hexagonal perovskite Ba3MgRu2O9 / HSE / electronic part of the relative permittivity (εel): 4.82 / index of refraction: 2.20 / optical anisotropy Δn: 0.198 / optical reflectivity at photon energies below Eg: 0.140 / electronic polarizability αe: 27.3 Å³ per formula unit
lithium lanthanum tetraphosphate [C2/c] / HSE / electronic part of the relative permittivity (εel): 2.53 / index of refraction: 1.59 / optical anisotropy Δn: 0.010 / optical reflectivity at photon energies below Eg: 0.052 / electronic polarizability αe: 19.0 Å³ per formula unit
Ba2(TeO2)(TeO3) [Pm] / HSE / electronic part of the relative permittivity (εel): 3.72 / index of refraction: 1.93 / optical anisotropy Δn: 0.099 / optical reflectivity at photon energies below Eg: 0.100 / electronic polarizability αe: 21.2 Å³ per formula unit
AgScSe2 [P212121] / HSE / electronic part of the relative permittivity (εel): 8.49 / index of refraction: 2.91 / optical anisotropy Δn: 0.109 / optical reflectivity at photon energies below Eg: 0.239 / electronic polarizability αe: 15.2 Å³ per formula unit
Ni3VO4(AsO4) [C2/m] / r2SCAN+U and HSE06 / electronic part of the relative permittivity (εel): 4.27 / ionic dielectric constant: 4.34 / index of refraction: 2.07 / optical anisotropy Δn: 0.029 / optical reflectivity at photon energies below Eg: 0.121 / electronic polarizability αe: 17.2 Å³ per formula unit
strontium tetrafluoroborate [P-3m1] / r2SCAN and r2SCAN+rVV10 / electronic part of the relative permittivity (εel): 1.90 / ionic dielectric constant: 2.56 / index of refraction: 1.38 / optical anisotropy Δn: 0.013 / optical reflectivity at photon energies below Eg: 0.025 / electronic polarizability αe: 7.53 Å³ per formula unit
strontium stannate [R-3] / HSE / electronic part of the relative permittivity (εel): 3.41 / index of refraction: 1.85 / optical anisotropy Δn: 0.077 / optical reflectivity at photon energies below Eg: 0.089 / electronic polarizability αe: 7.82 Å³ per formula unit
thallium thiocyanate [Pbcm] / HSE / electronic part of the relative permittivity (εel): 4.28 / index of refraction: 2.07 / optical anisotropy Δn: 0.231 / optical reflectivity at photon energies below Eg: 0.121 / electronic polarizability αe: 10.8 Å³ per formula unit
Ca3YRhO6 [R-3c] / r²SCAN / electronic part of the relative permittivity (εel): 4.55 / ionic dielectric constant: 11.8 / index of refraction: 2.13 / optical anisotropy Δn: 0.189 / optical reflectivity at photon energies below Eg: 0.131 / electronic polarizability αe: 18.1 Å³ per formula unit
SZO [P4mm] / r²SCAN / electronic part of the relative permittivity (εel): 4.16 / ionic dielectric constant: 100 / index of refraction: 2.04 / optical anisotropy Δn: 0.012 / optical reflectivity at photon energies below Eg: 0.117 / electronic polarizability αe: 8.78 Å³ per formula unit
GaVO3 [P21/m] / r2SCAN+U and HSE06 / electronic part of the relative permittivity (εel): 3.91 / ionic dielectric constant: 6.02 / index of refraction: 1.98 / optical anisotropy Δn: 0.155 / optical reflectivity at photon energies below Eg: 0.108 / electronic polarizability αe: 6.68 Å³ per formula unit
Sr2ScRuO6 [C2/m] / HSE / electronic part of the relative permittivity (εel): 5.19 / index of refraction: 2.28 / optical anisotropy Δn: 0.011 / optical reflectivity at photon energies below Eg: 0.152 / electronic polarizability αe: 17.6 Å³ per formula unit
WN2 [Fd-3m] / HSE / electronic part of the relative permittivity (εel): 7.57 / index of refraction: 2.75 / optical anisotropy Δn: 0.000 / optical reflectivity at photon energies below Eg: 0.218 / electronic polarizability αe: 12.6 Å³ per formula unit
MnZrTaO6 [P42nm] / r2SCAN+U and HSE06 (remark: has imaginary modes) / electronic part of the relative permittivity (εel): 4.83 / index of refraction: 2.20 / optical anisotropy Δn: 0.238 / optical reflectivity at photon energies below Eg: 0.140 / electronic polarizability αe: 14.2 Å³ per formula unit / highest longitudinal-optic (LO) polar mode frequency: 795 1/cm
SrMg3(CO3)4 [R32] / HSE / electronic part of the relative permittivity (εel): 2.58 / index of refraction: 1.61 / optical anisotropy Δn: 0.159 / optical reflectivity at photon energies below Eg: 0.054 / electronic polarizability αe: 17.3 Å³ per formula unit
Sr3AlSbO7 [I4mm] / HSE / electronic part of the relative permittivity (εel): 3.49 / index of refraction: 1.87 / optical anisotropy Δn: 0.019 / optical reflectivity at photon energies below Eg: 0.092 / electronic polarizability αe: 17.1 Å³ per formula unit
AgPS2 [C2/c] / r²SCAN / electronic part of the relative permittivity (εel): 6.57 / ionic dielectric constant: 2.84 / index of refraction: 2.56 / optical anisotropy Δn: 0.340 / optical reflectivity at photon energies below Eg: 0.193 / electronic polarizability αe: 13.8 Å³ per formula unit
RuGa3 [P42/mnm] / r²SCAN / electronic part of the relative permittivity (εel): 17.8 / ionic dielectric constant: 16.4 / index of refraction: 4.22 / optical anisotropy Δn: 0.128 / optical reflectivity at photon energies below Eg: 0.381 / electronic polarizability αe: 14.2 Å³ per formula unit
Ba3Si6O12N2 [P-3] / HSE / electronic part of the relative permittivity (εel): 2.88 / index of refraction: 1.70 / optical anisotropy Δn: 0.000 / optical reflectivity at photon energies below Eg: 0.067 / electronic polarizability αe: 29.2 Å³ per formula unit
rubidium ozonide [P21/c] / HSE / electronic part of the relative permittivity (εel): 2.33 / index of refraction: 1.53 / optical anisotropy Δn: 0.242 / optical reflectivity at photon energies below Eg: 0.043 / electronic polarizability αe: 5.19 Å³ per formula unit
Cd4Be3Si3O12Se [P-43n] / HSE / electronic part of the relative permittivity (εel): 3.13 / index of refraction: 1.77 / optical anisotropy Δn: 0.000 / optical reflectivity at photon energies below Eg: 0.077 / electronic polarizability αe: 30.6 Å³ per formula unit
GaSe2 [P-1] / r2SCAN and r2SCAN+rVV10 / electronic part of the relative permittivity (εel): 6.82 / ionic dielectric constant: 2.94 / index of refraction: 2.61 / optical anisotropy Δn: 0.381 / optical reflectivity at photon energies below Eg: 0.199 / electronic polarizability αe: 12.1 Å³ per formula unit
BaLaMnSnO6 [Cm] / HSE / electronic part of the relative permittivity (εel): 4.66 / index of refraction: 2.16 / optical anisotropy Δn: 0.119 / optical reflectivity at photon energies below Eg: 0.134 / electronic polarizability αe: 17.5 Å³ per formula unit
Ba4Ta2O9 [P63/m] / HSE / electronic part of the relative permittivity (εel): 3.47 / index of refraction: 1.86 / optical anisotropy Δn: 0.103 / optical reflectivity at photon energies below Eg: 0.091 / electronic polarizability αe: 28.7 Å³ per formula unit
NiAs2O4 [P42/mbc] / r2SCAN+U and HSE06 / electronic part of the relative permittivity (εel): 3.91 / ionic dielectric constant: 4.17 / index of refraction: 1.98 / optical anisotropy Δn: 0.133 / optical reflectivity at photon energies below Eg: 0.108 / electronic polarizability αe: 11.3 Å³ per formula unit
BaMo2F8 [Immm] / HSE / electronic part of the relative permittivity (εel): 2.56 / index of refraction: 1.60 / optical anisotropy Δn: 0.111 / optical reflectivity at photon energies below Eg: 0.053 / electronic polarizability αe: 13.2 Å³ per formula unit
FePtSbO6 [P-31c] / r2SCAN+U and HSE06 / electronic part of the relative permittivity (εel): 5.74 / ionic dielectric constant: 10.3 / index of refraction: 2.40 / optical anisotropy Δn: 0.215 / optical reflectivity at photon energies below Eg: 0.169 / electronic polarizability αe: 14.5 Å³ per formula unit
Sr4V4O11 [Pm] / r2SCAN+U and HSE06 / electronic part of the relative permittivity (εel): 5.72 / ionic dielectric constant: 27.4 / index of refraction: 2.39 / optical anisotropy Δn: 0.168 / optical reflectivity at photon energies below Eg: 0.168 / electronic polarizability αe: 34.5 Å³ per formula unit
ZnBeTe2 [Pna21] / r2SCAN and r2SCAN+rVV10 / electronic part of the relative permittivity (εel): 7.30 / ionic dielectric constant: 1.88 / index of refraction: 2.70 / optical anisotropy Δn: 0.047 / optical reflectivity at photon energies below Eg: 0.211 / electronic polarizability αe: 16.2 Å³ per formula unit
AuScSnS3 [Pnma] / HSE / electronic part of the relative permittivity (εel): 10.1 / index of refraction: 3.17 / optical anisotropy Δn: 0.147 / optical reflectivity at photon energies below Eg: 0.271 / electronic polarizability αe: 24.0 Å³ per formula unit
lithium strontium phosphate [P61] / HSE / electronic part of the relative permittivity (εel): 2.56 / index of refraction: 1.60 / optical anisotropy Δn: 0.008 / optical reflectivity at photon energies below Eg: 0.053 / electronic polarizability αe: 7.23 Å³ per formula unit
Sr3P2S8 [R-3c] / HSE / electronic part of the relative permittivity (εel): 3.88 / index of refraction: 1.97 / optical anisotropy Δn: 0.012 / optical reflectivity at photon energies below Eg: 0.107 / electronic polarizability αe: 39.4 Å³ per formula unit